Simulation summary

crystal	space group	system	theory	result
orthorhombic tungsten molybdenum silicide WMo2Si6	C222	+1.5% biaxial strain parallel to (010), zero out-of-plane strain	DFT-PBEsol	mean nearest-neighbour distance 2.584 Å; shortest W–X distance (X in the first shell) 2.607 Å; maximum first-shell W–neighbour separation r_max 2.667 Å
cubic perovskite KNbO3	-	+2.4% uniaxial deformation along [111], cell otherwise fixed	DFT-PBEsol	mean nearest-neighbour distance 2.171 Å; shortest Nb–X distance (X in the first shell) 2.009 Å; maximum first-shell Nb–neighbour separation r_max 2.009 Å
Rb2Te	Fm-3m	on the lattice of K2Te	DFT-r2SCAN	mean nearest-neighbour distance 3.544 Å; ⟨d_NN⟩ (Rb site, 4-fold coordination) 3.544 Å
orthorhombic intermetallic PtCo2Al6	Immm	keeping the PtCo2Si6 lattice	DFT-PBEsol	mean nearest-neighbour distance 2.338 Å; d_avg (Al site to first-shell neighbours) 2.575 Å
tetragonal CsScBr2Cl	P4/mmm	+2.25% biaxial strain parallel to (110), zero out-of-plane strain	DFT-PBEsol	mean nearest-neighbour distance 2.866 Å; shortest Sc–X distance (X in the first shell) 2.582 Å; maximum first-shell Sc–neighbour separation r_max 2.711 Å
orthorhombic hafnium tin oxide HfSnO4	Pmc21	keeping the HfTiO4 lattice	DFT (LDA)	mean nearest-neighbour distance 1.953 Å; ⟨d_NN⟩ (Sn site, 5-fold coordination) 2.003 Å
cubic lithium germanide Li3Ge	Fm-3m	keeping the In3Ge lattice	DFT-PBEsol	mean nearest-neighbour distance 3.132 Å; ⟨d_NN⟩ (Li site, 8-fold coordination) 3.132 Å
tantalum selenide TaSe2	-	nanosheet	DFT-PBE	mean nearest-neighbour distance 2.612 Å; distance between the outermost atomic planes 3.307 Å; lattice constant a 3.503 Å; ⟨d_NN⟩ (Se site, 3-fold coordination) 2.612 Å
rhombohedral bismuth aluminum oxide BiAlO3	R3m	+1.5% uniaxial deformation along [11-20], cell otherwise fixed	DFT-PBE	mean nearest-neighbour distance 1.963 Å; shortest Bi–X distance (X in the first shell) 2.278 Å; maximum first-shell Bi–neighbour separation r_max 2.284 Å
orthorhombic ordered Hf0.5Ti0.5O2	Pmmm	[100], [001] shear strain component = +6.75%	DFT-PBEsol	mean nearest-neighbour distance 1.984 Å; shortest Hf–X distance (X in the first shell) 2.012 Å; maximum first-shell Hf–neighbour separation r_max 2.081 Å
tetragonal rubidium strontium indium phosphide RbSrInP2	P-4m2	keeping the RbCaInP2 lattice	DFT-PBEsol	mean nearest-neighbour distance 2.884 Å; ⟨d_NN⟩ (Sr site, 4-fold coordination) 2.781 Å
GaAl2N3	P3m1	+4.5% shear strain between [11-20] and [1-100]	DFT-PBEsol	mean nearest-neighbour distance 1.894 Å; shortest N–X distance (X in the first shell) 1.887 Å; maximum first-shell N–neighbour separation r_max 1.955 Å
MnPtIn	P63/mmc	-	DFT-PBE	mean nearest-neighbour distance 2.726 Å; lattice constant a 4.619 Å; cell parameter along the c axis 5.692 Å; ⟨d_NN⟩ (In site, 11-fold coordination) 2.893 Å
zircon-type GdVO4	-	+2% biaxial strain parallel to (001), zero out-of-plane strain	DFT-PBE	mean nearest-neighbour distance 1.848 Å; shortest O–X distance (X in the first shell) 1.732 Å; maximum first-shell O–neighbour separation r_max 1.732 Å
rhombohedral Li2Pd3SC8	R-3m	keeping the Li2Pd3SO8 lattice	DFT-PBE	mean nearest-neighbour distance 1.941 Å; d_avg (C site to first-shell neighbours) 1.965 Å
trigonal intermetallic Cu2Al3	P-3m1	keeping the Pd2Al3 lattice	DFT-PBEsol	mean nearest-neighbour distance 2.538 Å; ⟨d_NN⟩ (Cu site, 11-fold coordination) 2.682 Å